DFT results

optB88-vdW//r2SCAN+rVV10 gives a full inhibitor layer of pyridine (bound by pyridine → pyridine*) on a-HfO2 slab with 6.7 surface OH per nm² (1.19 nm² periodic slab, molecular surface concentration 1.7 nm⁻²) (remark: r2SCAN+rVV10 missed its lab check on layers' densities and losses; one more molecule would fit; one patch of a glass that a learned potential made; this layer may not form) a mean reaction energy per molecule of -1.16 eV and a re-adsorption reaction energy of the least strongly bound molecule of -0.91 eV.
optB88-vdW//r2SCAN+rVV10 predicts that a full inhibitor layer of butylphosphonic acid (bound by BuPO3H2 + OH* → PC4H10O3* + H2O) on a-Al2O3 slab with 7.2 surface OH per nm² (1.11 nm² periodic slab, molecular surface concentration 5.4 nm⁻²) (remark: r2SCAN+rVV10 missed its lab check on layers' densities and losses; one patch of a glass that a learned potential made; the slab has a lower form) has a mean reaction energy per molecule of -1.30 eV and a re-adsorption reaction energy of the least strongly bound molecule of -1.25 eV.
HSE06-D3(BJ)//r2SCAN+rVV10 gives a full inhibitor layer of acetic acid (bound by AcOH + OH* → C2H3O2* + H2O) on amorphous MoO3 with 4.1 OH per nm² (a model of molybdenum's native oxide) (1.46 nm² cell, 4.1 molecules per nm²) (remark: r2SCAN+rVV10 missed its lab check on layers' densities and losses; one patch of a glass that a learned potential made; the full layer is unfavourable at 200 °C and 100 Pa) a mean reaction energy per molecule of 0.26 eV and a re-adsorption reaction energy of the least strongly bound molecule of 0.52 eV.
RPBE//r2SCAN+rVV10 predicts that a full inhibitor layer of butylphosphonic acid (bound by BuPO3H2 → PC4H10O3* + ½ H2) on Mo (110), bare (1.54 nm² periodic slab, molecular surface concentration 5.9 nm⁻²) (remark: r2SCAN+rVV10 missed its lab check on layers' densities and losses) has a mean reaction energy per molecule of -0.29 eV and a re-adsorption reaction energy of the least strongly bound molecule of 2.76 eV.
RPBE//r2SCAN+rVV10 gives a full inhibitor layer of butanethiol (bound by BuSH → C4H9S* + H*) on bare CoSi2(111) slab with a Si-Co-Si top trilayer (1.10 nm² periodic slab, molecular surface concentration 3.6 nm⁻²) (remark: r2SCAN+rVV10 missed its lab check on layers' densities and losses) a mean reaction energy per molecule of -0.59 eV and a re-adsorption reaction energy of the least strongly bound molecule of 0.10 eV.
HSE06-D3(BJ)//r2SCAN+rVV10 gives a full inhibitor layer of butanethiol (bound by BuSH + OH* → C4H9S* + H2O) on hexagonal-phase La2O3(0001) hydroxylated to 10.0 OH groups/nm² (1.20 nm² periodic slab, molecular surface concentration 5.8 nm⁻²) (remark: r2SCAN+rVV10 missed its lab check on layers' densities and losses; the slab has a lower form) a mean reaction energy per molecule of -0.42 eV and a re-adsorption reaction energy of the least strongly bound molecule of -0.28 eV.
RPBE//r2SCAN+rVV10 predicts that a full inhibitor layer of butanal (bound by butanal → C4H7O* + ½ H2) on W (110), bare (1.48 nm² periodic slab, molecular surface concentration 4.0 nm⁻²) (remark: r2SCAN+rVV10 missed its lab check on layers' densities and losses) has a mean reaction energy per molecule of -0.39 eV and a re-adsorption reaction energy of the least strongly bound molecule of 0.09 eV.
r2SCAN+rVV10 predicts that a full inhibitor layer of acetylacetone (enol) (bound by Hacac → C5H7O2* + ½ H2) on pristine TiN(100) (1.78 nm² periodic slab, molecular surface concentration 3.4 nm⁻²) (remark: this method missed its lab check on layers' densities and losses; its electronic state is in doubt) has a mean reaction energy per molecule of -2.29 eV and a re-adsorption reaction energy of the least strongly bound molecule of -2.13 eV.
HSE06-D3(BJ)//r2SCAN+rVV10 gives a full inhibitor layer of 1,2,4-triazole (bound by triazole + NH2* → C2H2N3* + NH3) on amorphous Si3N4 with 4.3 NH2 and 4.3 NH per nm² (1.16 nm² cell, 3.4 molecules per nm²) (remark: r2SCAN+rVV10 missed its lab check on layers' densities and losses; one patch of a glass that a learned potential made; the slab has a lower form; this layer may not form) a mean reaction energy per molecule of -0.26 eV and a re-adsorption reaction energy of the least strongly bound molecule of -0.01 eV.
optB88-vdW//r2SCAN+rVV10 gives a full inhibitor layer of dichlorodimethylsilane (bound by SiMe2Cl2 + H* → SiC2H6Cl* + HCl) on a-SiO2 slab with 4.1 surface OH per nm² (1.45 nm² periodic slab, molecular surface concentration 2.8 nm⁻²) (remark: r2SCAN+rVV10 missed its lab check on layers' densities and losses; one patch of a glass that a learned potential made; the slab has a lower form; this layer may not form) a mean reaction energy per molecule of -0.48 eV and a re-adsorption reaction energy of the least strongly bound molecule of -0.42 eV.
RPBE//r2SCAN+rVV10 gives a full inhibitor layer of (dimethylamino)trimethylsilane (bound by SiMe3(NMe2) → SiC5H14N* + ½ H2) on Pt (111), bare (1.67 nm² periodic slab, molecular surface concentration 1.8 nm⁻²) (remark: r2SCAN+rVV10 missed its lab check on layers' densities and losses) a mean reaction energy per molecule of 0.96 eV and a re-adsorption reaction energy of the least strongly bound molecule of 1.21 eV.
optB88-vdW//r2SCAN+rVV10 gives a full inhibitor layer of pivalic acid (bound by tBuCOOH → C5H9O2* + ½ H2) on Ru (0001), bare (1.57 nm² periodic slab, molecular surface concentration 3.8 nm⁻²) (remark: r2SCAN+rVV10 missed its lab check on layers' densities and losses) a mean reaction energy per molecule of -1.50 eV and a re-adsorption reaction energy of the least strongly bound molecule of -1.14 eV.